{"compound": "the Ti adatom on Si/Ti-terminated C54 TiSi2(100)", "system": "ideal cut, with a the shortest axis and c the longest", "method": "RPBE", "remark": "not checked against measurements; may depend on the cell's size; may not be converged with the cell's size; uses lower magnetic states in which it wasn't relaxed; this ideal face wouldn't be stable in equilibrium", "effective formation energy (stoichiometric bulk reference, 300 °C) [eV]": -0.17}